Simulation summary

| compound | space group | system | theory | remark | result |
|---|---|---|---|---|---|
| alpha-quartz SiO2 | P3221 | C on Si's site next to S on O's site, in its lowest form at each charge | HSE06 | the supercell may bias an open shell's anisotropy; it may have changed its form; not checked against measurements | formation energy at +2% (001) biaxial strain relative to the unstrained crystal, charge state +1, Fermi level at the valence band maximum 45 meV |
| *CH3C(O)O + *O → *CH2C(O)O + *OH on Rh(100) | - | - | rev-vdW-DF2 | not checked against measurements | energy change of the surface reaction, each species adsorbed on its own -0.04 eV |
| Si (Fd-3m) with Zn on 1.56% of the Si sites (7.7×10²⁰ cm⁻³) | - | periodic array of neutral dopants, at the undoped r2SCAN lattice, no spin-orbit coupling | TASK on r2SCAN geometries | not checked against measurements; the band is ill-defined at some k-points; the mass is rough, as the band is strongly mixed | band velocity renormalization v/v_undoped at the Fermi surface (corrected for Brillouin-zone folding) 0.91 |
| 12.5 cat% Y-doped t-HfO2 (P42/nmc) with charge-compensating vacancies on 3.12% of the oxygen sites and dopants filling, one after another, neighboring cation layers normal to the polar-phase b axis | - | stress-free, Hf28Y4O62 cell | r2SCAN+rVV10 | the tetragonal cell is distorted, and is tetragonal only on average | effective CN of Y 7.4; mean bond length of yttrium atoms 2.296 Å; effective CN of Hf 6.7; mean bond length of hafnium atoms 2.138 Å; effective CN of O 3.5; mean bond length of oxygen atoms 2.154 Å |
| fluorinated monoclinic ZrO2(-111), with 18.0 F per nm² | - | reaction Zr* + F* + HCl(g) → ZrCl* + HF(g) at a top Zr atom (originally bonded to 6 F; already out on the surface, 6.4 Å from its lattice site), in a rebuilt form of the surface, 1.33 nm² cell | r2SCAN+rVV10 | not checked against measurements; the surface has many rebuilt forms, and lower ones may exist; the surface is metastable, as it has a lower form | ligand-uptake reaction energy 0.23 eV |
| Ga migration along the hcp Ru (10-12)[1-210] symmetric tilt GB | - | - | RPBE | the same calculation in r2SCAN missed its lab check | segregation energy from the energetically most favorable site in bulk ruthenium (negative if exothermic) -0.56 eV |
| second transition state in the aqueous cleavage of the Si-O bond of Si(CH3)2-O in the ring Si(CH3)2O(SiH2O)3 (a cluster model of a low-k organosilicate) by acid hydrolysis with H3O⁺ | - | 3 further explicit waters, etchant at 1 mol/L, associative path; at this point: Si-O breaks and H transfer | B3LYP-D4/C-PCM | - | Si–O distance to the leaving group 2.265 Å; absolute value of the imaginary frequency 53 1/cm |
| rhombohedral Bi2Te3 | R-3m | Sr on Bi's site | r2SCAN+rVV10 with HSE06 band edges | this method missed its lab check | highest stable defect charge state 0.00 e; lowest charge state that is stable -1 e |
| monoclinic-phase (001) HfO2 on top of a-SiO2 | - | Hf atom (bonded to 5 O at 1.96 to 2.17 Å; 1.9 Å from the defect's centre; 1.7 Å into the monoclinic HfO2 from the interface) at an O vacancy (charge +1; spin moment 1 μB; 0.8 Å into the monoclinic HfO2 from the interface) in a stack | HSE06 ΔSCF | atoms' shifts narrowly missed their lab check; one small model of the interface; the mean of any spin-split line; the frozen core made Hf's shifts 21% too large in test molecules | Hf 4f core-level shift relative to the mean binding energy inside the defect-free monoclinic HfO2 0.20 eV |
| H2O(ad) → OH(ad) + H(ad) on EtCp/Mo(110) (EtCp precoverage 2.3 × 10¹⁴ cm⁻²) | - | 1.75 nm² cell | harmonic transition-state theory on r2SCAN+rVV10//rev-vdW-DF2 | the same calculation in rev-vdW-DF2 missed its lab check on clean surfaces' barriers; any barrier to entering the layer is left out | decadic logarithm of the reactive sticking coefficient at 300 °C in the absence of blocking by the layer -0.1 |
| AlSb | F-43m | Cu_Al at the Al core of the 30° Shockley partial dislocation, Burgers vector 1/6⟨112⟩, line along ⟨110⟩, glide plane (111), core structure: glide set, with its core atoms paired along the line, one defect per 17.5 Å of line | r²SCAN | not checked against measurements | Fermi level above the bulk VBM at which the defect at the core changes between charge states 0 and -2 0.95 eV; charge transition level ε(+1/0) in the bulk, relative to the VBM 0.01 eV; charge transition level ε(0/-1) in the bulk, relative to the VBM 0.18 eV; charge transition level ε(-1/-2) in the bulk, relative to the VBM 0.51 eV |
| fluorinated monoclinic HfO2(001) surface with 7.6 bridging F atoms per nm² | - | Cl atom (bonded to Zr, and to Hf of the surface; one of 2 alike) of intact adsorbed ZrCl4, coverage 0.95 per nm² | HSE06 ΔSCF on r2SCAN+rVV10 geometries | not checked against measurements; one of several forms of this termination; the surface is metastable, as it has a lower form | EB(Cl 2p3/2) − EB(Cl 2p3/2, Cl bonded to Zr in ZrCl4 gas) -1.28 eV |
| Ge | - | substitutional Au dopant (AuGe), at the measured lattice, charge 0, spin 1/2, about Cs symmetry, nucleus: Ge with 4 Ge at 2.43 to 2.46 Å, 4.73 Å from the atom with the most spin, mean of 2 alike | DD-PBE0 on HSE06 geometries | sensitive to the k-mesh | local spin population from Voronoi analysis 0.016 electrons |
| fluorinated wurtzite ZnO(10-10) with 11.9 F per nm² | - | F atom (bonded to 2 Zn of the surface) of reacted XeF2 (split into FXe (on O) and F (on Zn)), coverage 0.75 per nm² | HSE06 ΔSCF on r2SCAN+rVV10 geometries | not checked against measurements; the surface is metastable, as it has a lower form; other products may be lower | EB(F 1s) − EB(F 1s, F bonded to Xe in XeF2 gas) -0.44 eV |
| substitutional Zn on Ni sites at the (011) twin boundary of MnP-type NiSi | - | substituting on the most compressed Ni site, one solute atom per 0.66 nm² | r²SCAN | not checked against measurements | E_seg vs. substitutional solute in bulk NiSi (E_seg < 0: segregation favored) 0.01 eV |
| clean α-Al2O3(0001) slab | - | Cl atom (in Cl2Si; bonded to Si, and to Al of the surface; Cl-Si 2.17 Å, Cl-surface Al 2.39 Å) of the adsorbed product of the step SiCl3* → SiCl2* + Cl* (earlier: Si2Cl6 dissociates at its bond to SiCl3; SiCl3 = trichlorosilyl), coverage 0.73 per nm² | PBEsol ΔSCF on r2SCAN+rVV10 geometries | not checked against measurements; the product may have lower forms | EB(Cl 2p3/2) − EB(Cl 2p3/2, Cl bonded to Si in Si2Cl6 gas) -0.54 eV |